crystal, system, theory, ΔS with respect to the free reactants at 298 K and 1 bar [J/(mol K)], Hirshfeld charge of the first reactant fragment [e]
the reactant complex of the gas-phase reaction MoOCl4 + cyclo[OSiH2OSiH2] → MoO(OSiH2OSiH2Cl)Cl3, singlet; second reactant: a molecular model of a siloxane ring of two Si; surface modeled: silica, ωB97X-D3(BJ), -157.6, -0.03